Calculated properties

Formula; Symmetry; Case; Method; Formation energy [eV per atom]
Ag₂₄BiO₄(PO₄)₇; I23, #197; -; r2SCANh; -1.14
KAuCd2; R3m; -; DFT (r2SCAN); -0.22
SbSeS₅; P1, #1; -; r2SCAN+rVV10; -0.01
ScZr₂Si₂; P4/mbm, #127; -; r2SCAN+rVV10; -0.89
Cu₂ZnSnTe₃Se; Cm, #8; -; DFT (r2SCAN); -0.32
NaTi4Te8; R-3m; -; r2SCAN+rVV10; -0.86
Ca₂Eu₂In₂N; I4₁/amd, #141; -; DFT (r2SCAN); -0.77
CeHfO4; C2/c; -; DFT (r2SCAN); -3.70
Zn₁₂W₁₁TeO₄₈; C2, #5; -; r2SCANh; -2.06
Sc₂S; R3̄m, #166; -; r2SCAN+rVV10; -1.39
HgZn₃Te₄; Pmn2₁, #31; -; DFT (r2SCAN); -0.47
TaAl₇; Fm3̄m, #225; -; DFT (r2SCAN); -0.06
Sc₄NiCd; F4̄3m, #216; -; DFT (r2SCAN); -0.31
Mg3Pd2Ga9; Immm; -; r2SCAN+rVV10; -0.29
Ta₂NiAs; P2₁/m, #11; -; DFT (r2SCAN); -0.46
BiAl7V24O72; P-1; -; DFT (r2SCAN); -2.60
IrHgIn₃; Pm3̄m, #221; -; DFT (r2SCAN); -0.22
Ca₃Fe₂O₇; Cmc2₁, #36; -; DFT (r2SCAN); -2.43
TiTa₅; P2₁/m, #11; -; DFT (r2SCAN); 0.04
MnFeAl; P4/nmm; -; DFT (r2SCAN); -0.19
Hg2Cd2ZnTe5; I-4m2; -; r2SCAN+rVV10; -0.37
VFeSi; Ima2; no spin; DFT (r2SCAN); -0.33
AgCu₁₅Zn₈Si₈S₃₂; P1, #1; -; r2SCANh; -0.72
TaCu; P4/nmm, #129; -; DFT (r2SCAN); 0.08
C₆H₇NBrCl; Pca2₁, #29; -; r2SCAN+rVV10; -0.17
WRh₅; Cmmm, #65; -; DFT (r2SCAN); -0.20
Ag₂MgSnTe₄; I4̄2m, #121; -; r2SCAN+rVV10; -0.34
Bi₁₂Sc₁₁AlO₄₈; C2, #5; -; r2SCANh; -2.10
LaY₁₁In₁₂S₃₆; Pm, #6; -; HSE06+D3; -1.48
CaAu₂Ga; Pnma, #62; -; DFT (r2SCAN); -0.68
DyPd₇Au₄; P4/mmm, #123; -; DFT (r2SCAN); -0.36
K₆Pb₂O₅; P1̄, #2; -; DFT (r2SCAN); -1.40